Simulation summary

Task: estimate the r²SCAN result for AgCs4F8Rb3 in C2/m.
Answer: electron effective mass m* 0.65 m_0

Task: estimate the r²SCAN result for orthorhombic Ge3Ru2.
Answer: electron effective mass m* 1.90 m_0

Task: estimate the r2SCAN+rVV10 result for C13H8BrN3O in P-1.
Answer: electron effective mass m* 4.80 m_0

Q: What does r2SCAN+rVV10 give for C2H6ClN5 in P2_12_12_1?
A: The electron effective mass m* is 6.90 m_0.

Task: estimate the r²SCAN result for KV2IO8 in C2/m.
Answer: electron effective mass m* 1.10 m_0

Q: What does r2SCAN+rVV10 give for EuHIS in P6_3mc?
A: The electron effective mass m* is 0.67 m_0.

Task: estimate the r2SCAN+rVV10 result for Cs2AuPS4 in Pbcm.
Answer: electron effective mass m* 0.72 m_0

Task: estimate the r²SCAN result for BF3Na2O4S in P-1.
Answer: electron effective mass m* 0.59 m_0